compound	symmetry	case	method	remark	result
Sc₂C (discandium carbide)	#164	(011̄3) facet, terminated by a half layer of Sc, with a half layer of C, a half layer of Sc and Sc beneath	DFT-r2SCAN	-	surface energy 1.21 J m-2
fluorite-type AuGa₂	-	(110) facet, terminated by a half layer of AuGa₂, with AuGa₂ beneath	DFT-r2SCAN	-	surface energy 0.82 J m-2
inverse perovskite Dy₃InN	-	neutral nitrogen vacancy, μ_N at the N-rich limit	DFT-r2SCAN	-	unrelaxed E_form 5.13 eV
CdTe (cadmium telluride)	-	yttrium-on-cadmium substitution, in the growth limit that most favours this defect	r2SCAN+rVV10 with HSE06 band edges	-	formation energy for E_F in the middle of the band gap 0.79 eV
NiAs-type CrSb	P63/mmc	(0001) surface, ending in half a plane of Sb over Cr	DFT-r2SCAN	-	directionally averaged tensile surface stress 0.1 N/m
2H-MoS2	P63/mmc	C on S's site next to Ta on Mo's site	DFT-HSE06	-	double acceptor level (-1/-2) above E_v 1.19 eV; double acceptor level (-1/-2) below E_c 0.24 eV
Sr₃Cr₂O₈	#166	(0001) facet, Sr-terminated, with 3 O beneath	DFT-r2SCAN	-	surface energy 0.73 J m-2
Y₂CuFeO₆	#14	(010) facet, terminated by 2 O, with Y beneath, from the bulk band edges	DFT-HSE06	-	E_vac − E_CBM 4.82 eV
K₅AgO₂S	#123	fluorine-on-sulfur substitution	r2SCAN+rVV10 with HSE06 band edges	further charges may be stable	donor level (+1/0) above E_v 2.69 eV; donor level (+1/0) below E_c 0.24 eV
TaMo₅	#12	(201̄) facet, TaMo₂-terminated, with 3 Mo beneath and, on the other side, terminated by 3 Mo, with TaMo₂ beneath	DFT-r2SCAN	-	averaged surface energy E_surf 3.03 J m-2; azimuthally averaged mean surface stress (tensile > 0) 3.3 N/m
AgZn₃GaS₅	#1	(021) facet, AgZn₃GaS₄-terminated, with S beneath, from the bulk band edges	DFT-r2SCAN	-	IP 6.05 eV
VSbSe	C2/m	-	r2SCAN+rVV10	-	layer thickness z_max − z_min from atomic coordinates 3.35 Å; interlayer d-spacing of the bulk 6.04 Å; shortest distance between atoms in adjacent layers 3.50 Å